Simulation summary

monoclinic BiS3SbSe2Sn2 (space group Cm, #8) / PET-OMat-S (machine-learned potential) / ΔEf -0.33 eV atom⁻¹
hexagonal HfMoS2Te2 (space group P-6m2, #187) / HSE06 (remark: doubtful: it includes the strain energy of another functional's geometry) / ΔEf -0.91 eV atom⁻¹
monoclinic HfPt2Se8Sn (space group C2/m, #12) / r²SCAN+rVV10 / ΔEf -0.69 eV atom⁻¹
rhombohedral Br6Li2Te (space group R-3, #148) / rev-vdW-DF2 / ΔEf -1.16 eV atom⁻¹
trigonal Bi4InSe7 (space group P-3m1, #164) / rVV10 / ΔEf -0.38 eV atom⁻¹
monoclinic Se3TeTiV (space group Cm, #8) / rev-vdW-DF2 / ΔEf -0.81 eV atom⁻¹
cubic LiRhSbSc (space group F-43m, #216) / BLYP / ΔEf -0.82 eV atom⁻¹
Sn4Co2PdNi (space group Amm2) / PET-OMat-S (machine-learned potential) / ΔEf 0.01 eV atom⁻¹
monoclinic S4TaY (space group P2/m, #10) / rVV10 / ΔEf -1.49 eV atom⁻¹
C10H2F4O2Se (space group P-1) / r²SCAN+D3(BJ) / ΔEf -0.46 eV atom⁻¹
rhombohedral Ga7N6Sb (space group R3m, #160) / PET-OMat-S (machine-learned potential) / ΔEf -0.37 eV atom⁻¹
trigonal Cl6NiRhTl (space group P-31m, #162) / r²SCAN+rVV10 / ΔEf -0.98 eV atom⁻¹